{"compound": "amorphous SiO2 with 4.1 OH/nm²", "system": "reaction O-H* + Si(nBu)(OH)3 → O-Si(nBu)(OH)2* + H2O (Si(nBu)(OH)3 = butyltrihydroxysilane), lateral cell area: 1.45 nm²", "method": "r2SCAN+rVV10", "remark": "one patch of a glass that a learned potential made; the slab has a lower form", "net Bader charge of the reacting H atom at the TS [e]": 0.66, "net Bader charge of the reacting Si atom at the TS [e]": 3.20}
{"compound": "a-Si3N4 with an areal density of 4.3 per nm² for NH2 and 4.3 per nm² for NH", "system": "reaction N-H* + MoO2Br2 → N-MoO2Br* + HBr at a full inhibitor layer of acetylacetone (enol) (bound by Hacac + NH2* → C5H7O2* + NH3; 3.4 per nm²), lateral cell area: 1.16 nm²", "method": "r2SCAN+rVV10", "remark": "an unconfirmed saddle; one patch of a glass that a learned potential made; the slab has a lower form", "net Bader charge of the reacting H atom at the TS [e]": 0.25, "net Bader charge of the reacting Mo atom at the TS [e]": 2.43, "net Bader charge of the reacting Br atom at the TS [e]": -0.22}